First-principles data

According to MEAM (force field), rock-salt TiN [Fm-3m] (-2.4% uniaxial strain along [110]) has an E<sub>strained</sub> − E<sub>unstrained</sub> of 8.910 meV/atom and a longitudinal stress in uniaxial tension (+) or compression (−) of -12.67 GPa.
At the PET-OMAD-S (machine-learned potential) level, wurtzite CdTe shows an elastic constant C<sub>44</sub> of 11.52 GPa, a Poisson's ratio (Hill) of 0.354, a polycrystalline P-wave velocity of 3.153 km s⁻¹, a S-wave velocity of the polycrystalline material of 1.498 km s⁻¹ and a Debye temperature from elastic wave velocities of 154.4 K. In experiments on CdTe (F-43m), the Debye temperature is 160 K (calorimetric, limit T to 0 K). In experiments on CdTe (zincblende, F-43m), the Poisson's ratio is 0.41, the longitudinal speed of sound is 3.4 km/s (300 K) and the transverse speed of sound is 1.7 km/s (300 K).